Simulation summary

Formula  Space group  System  Functional  Remark  Result
magnesium niobium iodide MgNbI4  #166  -  rVV10  -  atomic volume 32.2 Å3/atom
barium hexafluorotitanate (BaTiF6)  #67  in the BaZrF6 lattice  r2SCAN  without LO-TO splitting  ω_max(Γ) 542 cm^-1